According to Boltzmann equation in the hybrid HSE06, ZnAlSbTe in R3m has a share of the lattice thermal conductivity that is tunnelling between modes at 300 K by the Boltzmann equation in HSE06 of 0.26 %, a ratio of the best direction's lattice thermal conductivity to the worst's at 300 K by the Boltzmann equation in HSE06 of 1.13, a lattice thermal conductivity in its worst direction at 300 K by the Boltzmann equation in HSE06 of 14.23 W/(m K), a mean width of the phonons, as a share of their frequency, in HSE06 at 300 K of 0.6 % and a mean lattice thermal conductivity at 300 K by the Boltzmann equation in HSE06 of 15.44 W/(m K). At the Boltzmann equation in the hybrid HSE06 level, LuYO2(O2) in Cm shows a share of the lattice thermal conductivity that is tunnelling between modes at 300 K by the Boltzmann equation in HSE06 of 1.11 %, a ratio of the best direction's lattice thermal conductivity to the worst's at 300 K by the Boltzmann equation in HSE06 of 1.40, a lattice thermal conductivity in HSE06 at 300 K in the worst direction of 11.7 W/(m K), a mean width of the phonons, as a share of their frequency, at 300 K by the Boltzmann equation in HSE06 of 1.28 % and a mean lattice thermal conductivity at 300 K by the Boltzmann equation in HSE06 of 14.60 W/(m K). At the Boltzmann equation in the hybrid HSE06 level, calcium ferrite-type CaAl2O4 in Pnma shows a share of the lattice thermal conductivity that is tunnelling between modes at 300 K by the Boltzmann equation in HSE06 of 5.86 %, a ratio of the best direction's lattice thermal conductivity to the worst's at 300 K by the Boltzmann equation in HSE06 of 2.32, a lattice thermal conductivity in its worst direction at 300 K by the Boltzmann equation in HSE06 of 9.26 W/(m K), a mean width of the phonons, as a share of their frequency, at 300 K by the Boltzmann equation in HSE06 of 1.06 % and a mean lattice thermal conductivity in HSE06 at 300 K of 13.6 W/(m K). At the Boltzmann equation in the hybrid HSE06 level, rhombohedral AlF3 shows a share of the lattice thermal conductivity that is tunnelling between modes at 300 K by the Boltzmann equation in HSE06 of 3.78 %, a ratio of the best direction's lattice thermal conductivity to the worst's at 300 K by the Boltzmann equation in HSE06 of 1.19, a lattice thermal conductivity in its worst direction at 300 K by the Boltzmann equation in HSE06 of 16.69 W/(m K), a mean width of the phonons, as a share of their frequency, in HSE06 at 300 K of 1.5 % and a mean lattice thermal conductivity in HSE06 at 300 K of 17.72 W/(m K). In experiments on AlF3 (phase not stated), the thermal conductivity is 0.31 W/(m K) (cross-plane, 0.194-0.544 um film on sapphire). At the Boltzmann equation in the hybrid HSE06 level, CuInTeS in I2_12_12_1, orthorhombic shows a share of the lattice thermal conductivity that is tunnelling between modes at 300 K by the Boltzmann equation in HSE06 of 2.06 %, a ratio of the lattice thermal conductivity in HSE06 at 300 K in the best direction to that in the worst of 1.17, a lattice thermal conductivity in HSE06 at 300 K in the worst direction of 4.24 W/(m K), a mean width of the phonons, as a share of their frequency, in HSE06 at 300 K of 2.9 % and a mean lattice thermal conductivity at 300 K by the Boltzmann equation in HSE06 of 4.60 W/(m K). At the Boltzmann equation in the hybrid HSE06 level, Rb4Hf5O12 in P-3m1 shows a share of the lattice thermal conductivity that is tunnelling between modes at 300 K by the Boltzmann equation in HSE06 of 6.33 %, a ratio of the best direction's lattice thermal conductivity to the worst's at 300 K by the Boltzmann equation in HSE06 of 1.28, a lattice thermal conductivity in its worst direction at 300 K by the Boltzmann equation in HSE06 of 5.60 W/(m K), a mean width of the phonons, as a share of their frequency, in HSE06 at 300 K of 1.6 % and a mean lattice thermal conductivity in HSE06 at 300 K of 6.64 W/(m K). At the Boltzmann equation in the hybrid HSE06 level, Ca3AlAs3 in Pnma shows a share of the lattice thermal conductivity that is tunnelling between modes at 300 K by the Boltzmann equation in HSE06 of 10.42 %, a ratio of the best direction's lattice thermal conductivity to the worst's at 300 K by the Boltzmann equation in HSE06 of 2.40, a lattice thermal conductivity in HSE06 at 300 K in the worst direction of 1.45 W/(m K), a mean width of the phonons, as a share of their frequency, at 300 K by the Boltzmann equation in HSE06 of 1.42 % and a mean lattice thermal conductivity at 300 K by the Boltzmann equation in HSE06 of 2.21 W/(m K). At the Boltzmann equation in the hybrid HSE06 level, YGaN2 in Pmc2_1, orthorhombic shows a share of the lattice thermal conductivity that is tunnelling between modes at 300 K by the Boltzmann equation in HSE06 of 1.00 %, a ratio of the best direction's lattice thermal conductivity to the worst's at 300 K by the Boltzmann equation in HSE06 of 1.72, a lattice thermal conductivity in its worst direction at 300 K by the Boltzmann equation in HSE06 of 12.06 W/(m K), a mean width of the phonons, as a share of their frequency, at 300 K by the Boltzmann equation in HSE06 of 1.40 % and a mean lattice thermal conductivity in HSE06 at 300 K of 17.4 W/(m K). According to Boltzmann equation in the hybrid HSE06, CuGeAsS in R3m, rhombohedral has a share of the lattice thermal conductivity that is tunnelling between modes at 300 K by the Boltzmann equation in HSE06 of 0.75 %, a ratio of the best direction's lattice thermal conductivity to the worst's at 300 K by the Boltzmann equation in HSE06 of 1.39, a lattice thermal conductivity in HSE06 at 300 K in the worst direction of 9.37 W/(m K), a mean width of the phonons, as a share of their frequency, at 300 K by the Boltzmann equation in HSE06 of 1.42 % and a mean lattice thermal conductivity at 300 K by the Boltzmann equation in HSE06 of 11.78 W/(m K). According to Boltzmann equation in the hybrid HSE06, BaCa2Si3O9 in P-1, triclinic has a share of the lattice thermal conductivity that is tunnelling between modes at 300 K by the Boltzmann equation in HSE06 of 19.76 %, a ratio of the best direction's lattice thermal conductivity to the worst's at 300 K by the Boltzmann equation in HSE06 of 1.24, a lattice thermal conductivity in its worst direction at 300 K by the Boltzmann equation in HSE06 of 1.83 W/(m K), a mean width of the phonons, as a share of their frequency, in HSE06 at 300 K of 2.3 % and a mean lattice thermal conductivity at 300 K by the Boltzmann equation in HSE06 of 2.03 W/(m K). According to Boltzmann equation in the hybrid HSE06, CuZn2GaS4 in I-42m has a share of the lattice thermal conductivity that is tunnelling between modes at 300 K by the Boltzmann equation in HSE06 of 1.66 %, a ratio of the best direction's lattice thermal conductivity to the worst's at 300 K by the Boltzmann equation in HSE06 of 1.05, a lattice thermal conductivity in its worst direction at 300 K by the Boltzmann equation in HSE06 of 14.59 W/(m K), a mean width of the phonons, as a share of their frequency, at 300 K by the Boltzmann equation in HSE06 of 2.58 % and a mean lattice thermal conductivity in HSE06 at 300 K of 14.84 W/(m K). At the Boltzmann equation in the hybrid HSE06 level, tetragonal CaWO4 shows a share of the lattice thermal conductivity that is tunnelling between modes at 300 K by the Boltzmann equation in HSE06 of 14.64 %, a ratio of the lattice thermal conductivity in HSE06 at 300 K in the best direction to that in the worst of 1.05, a lattice thermal conductivity in HSE06 at 300 K in the worst direction of 2.30 W/(m K), a mean width of the phonons, as a share of their frequency, in HSE06 at 300 K of 3.2 % and a mean lattice thermal conductivity at 300 K by the Boltzmann equation in HSE06 of 2.37 W/(m K). In experiments on it, the thermal conductivity is 4.6 W/(m K) (single crystal).